First-principles data

The (112̄0) surface plane of Rb₂NaMnH₆ (P3̄m1, #164) (5.9-Å-thick slab) was studied in PBEsol, where its E_surf equals 0.24 J/m2.
The (101̄0) surface plane of Ba₂Sr₇ (P3̄m1, #164) (11.6-Å-thick slab) was studied in r²SCAN+D3(BJ)+SOC, where its electronic density of states near the Fermi level (within about 0.2 eV) equals 1.668 states/eV per atom.
Within r2SCAN, the (100) surface plane of Zr₂Ta₂WC₅ (C2/m, #12) (4.6-Å-thick slab) is found to have a nearest-neighbor distance averaged over all atoms of 2.059 Å, a film thickness measured between the outermost atomic centers of 3.426 Å and a shortest interatomic distance of 2.017 Å.
A sheet of VOF3 was studied in HISS, where its E_vac − E_VBM equals 12.16 eV.
Gallium on the silicon site (next to 10 Ni) in CoNi₇Si₂Ge₂ (Pm, #6) (1 in every 4 substituted) was studied in LDA, where its electronic density of states near the Fermi level (within about 0.4 eV) equals 0.478 states/eV per atom.
Cs2MoF6 (P-3m1) was studied in revPBE0 (remark: doubtful: the cell's symmetry or starting geometry may have kept it from a lower structure), where its calculated largest E_g near the Fermi energy equals 4.039 eV and its calculated gap between the highest occupied and lowest unoccupied levels equals 3.123 eV.
The (101̄0) surface plane of Sc₂Au₃In (P3̄m1, #164) (8.2-Å-thick slab) was studied in r²SCAN+SOC, where its work function φ equals 3.97 eV.
The (110) surface plane of Hf₄CoAg (P4/mmm, #123) (4.5-Å-thick slab) was studied in HSE06, where its calculated E_g equals 0.00 eV.
Ti4Ag3Au3 (Cmmm) was studied in MACE-MPA-0 (machine-learned potential), where its heat of formation equals -0.16 eV per atom.
Within r2SCAN, zinc on the iron site (site 3 of 4) in Fe₇Co₅Pd₂ (P4/mmm, #123) (14.3% Zn-doped) is found to have an electronic density of states near the Fermi level (within about 0.4 eV) of 0.461 states/eV per atom, a spin polarization near E_F of -45.47 %, a net spin magnetization integrated over the cell of 26.97 μ_B and a largest local magnetic moment (spin contribution) of 3.126 μ_B.
Within PBEsol, a neutral gallium vacancy (5-fold site) in LaRhNiGa₂ (P4/nmm, #129) (30-atom cell, chemical potentials of the pure elements) is found to have an E_form of 2.60 eV.
Within SG4, a neutral Se vacancy in CuIn5S4Se4 (P-42m) (28-atom cell) is found to have a calculated largest E_g near the Fermi energy of 0.464 eV and a calculated gap between the highest occupied and lowest unoccupied levels of 0.464 eV. Measurements on CuIn5S4Se4 (phase not stated) find a band gap of 1.3 eV (film, spray-pyrolysed).